Simulation summary

crystal  case  functional  zero-point correction to the adsorption energy before reaction [eV]  zero-point correction to the reaction energy (from the separated reactants to the product) [eV]
bare monoclinic-phase HfO₂(1̄11)  reaction InMe3 → InMe2* + Me* (dissociative adsorption), simulation box cross-sectional area: 1.31 nm2  r²SCAN+rVV10  0.01  0.00